Calculated properties

Formula  Case  Theory  Remark  ΔBE(Zr 3d5/2) vs. the substrate peak [eV]  Zr 3d5/2 BE shift from the substrate line (initial-state part only) [eV]  Zr 3d5/2 core-level shift from the substrate line (final-state part only) [eV]
hydroxylated monoclinic ZrO2(-111) surface (4.5 bridging OH/nm²)  surface Zr atom (bonded to 6 O, and to N of the adsorbate; 1.5 Å below the adsorbate-free surface's top heavy atom; one of 2 alike) beside the adsorbed product of the step O-H* + ZrCp(NMe2)3 → O-Zr(C5H5)(NMe2)2* + HNMe2, coverage 0.75 per nm²  r2SCAN ΔSCF on r2SCAN+rVV10 geometries  its lab check passed, but had no case like this; the product may have lower forms; less sure for a transition metal in a compound  -0.06  -0.03  -0.03